Computed values

Crystal  Space group  Case  Theory  Remark  Result  measured
rhombohedral SiCl<sub>3</sub>  R-3, no. 148  -  HSE06+BSE  -  E<sub>b</sub>^exc of the direct-exciton ground state 2.051 eV; optical gap (lowest bright exciton) 4.517 eV; BSE refractive index at 589 nm 1.732  -
tetragonal Nb<sub>2</sub>Mn  I4/mcm, no. 140  -  WC  -  DOS within ~0.4 eV of E<sub>F</sub> 1.337 states/eV per atom; spin polarization ratio near the Fermi energy 0.59 %; maximum atom-resolved spin moment 0.953 μ_B  -
trigonal K<sub>2</sub>PbSe<sub>2</sub>  P-3m1, no. 164  -  r2SCANh  -  calculated electronic band gap 1.88 eV  -
monoclinic Fe<sub>2</sub>B  C2/m, no. 12  -  DFT-HSE06  -  net spin moment 1.78 μ_B/atom  Fe2B (I4/mcm): saturation moment per atom = 1.27 μB (extrapolated to 0 K)
orthorhombic CdPtSn<sub>2</sub>O<sub>6</sub>  Cmmm, no. 65  +0.75% uniaxial strain along [001]  DFT-r2SCAN  -  frequency of the lowest Γ-point optical mode (negative values denote imaginary frequencies) 64.14 1/cm  -
beta-HgS  F-43m  +2.4% shear strain between [110] and [001]  rMS-RPBEl  -  strain energy E<sub>s</sub> 1.170 meV/atom; shear stress 0.589 GPa  -
cubic BeO  Pm-3n, no. 223  at 15 GPa  Tersoff (force field)  -  frequency of the lowest Γ-point optical mode (negative values denote imaginary frequencies) -119.6 1/cm  -
cubic TiFeNiAl  F-43m, no. 216  +3% biaxial strain in the (001) plane  DFT-r2SCAN  -  net spin moment 0.25 μ_B/atom  -
LaAlSe2  Pmn21  -  PET-OMat-S (machine-learned potential)  -  atomic volume 24.6 Å³/atom  -
rock-salt ScN  Fm-3m, no. 225  +4.5% uniaxial strain along [111]  WC  -  DOS within ~0.2 eV of E<sub>F</sub> 0.030 states/eV per atom; strain energy E<sub>s</sub> 28.10 meV/atom; uniaxial stress (tension positive) 18.18 GPa  -
tetragonal RbSrBi  P4/nmm, no. 129  -  DFT-PBEsol  -  elastic constant C<sub>33</sub> 25.23 GPa; elastic constant C<sub>44</sub> 4.62 GPa; polycrystalline Poisson's ratio ν (Hill average) 0.296; longitudinal acoustic velocity (polycrystalline average) 2.302 km/s; transverse wave speed c<sub>T</sub> in a polycrystalline solid 1.240 km/s; Debye characteristic temperature from elastic data 114.6 K  -
triclinic Ag<sub>2</sub>HgZrS<sub>2</sub>TeSe  P1, no. 1  -  DFT-r2SCAN  -  atomic volume 27.6 Å³/atom  -
orthorhombic ordered Na<sub>2</sub>Se<sub>0.5</sub>S<sub>0.5</sub>  Pmmn, no. 59  2 + 2 superlattice  DFT-PBEsol  -  ε<sub>s</sub> 7.0  -
monoclinic SrZnGa<sub>2</sub>O<sub>5</sub>  C2, no. 5  -  r2SCAN+D4  -  ε<sub>s</sub> 14.7  -
tetragonal Hf<sub>3</sub>NbN<sub>4</sub>  I4/mmm, no. 139  -  DFT-PBEsol  -  DOS within ~0.2 eV of E<sub>F</sub> 0.368 states/eV per atom; Voigt–Reuss–Hill shear modulus 164.0 GPa; E<sub>VRH</sub> 414.9 GPa; elastic constant C<sub>11</sub> 659.0 GPa; elastic constant C<sub>12</sub> 111.8 GPa; elastic constant C<sub>13</sub> 112.2 GPa  -
orthorhombic CoAu<sub>2</sub>CuSn<sub>2</sub>  Immm, no. 71  -  DFT-HSE06  not the ground state; doubtful; without LO-TO splitting  top zone-centre optical mode 180 1/cm  -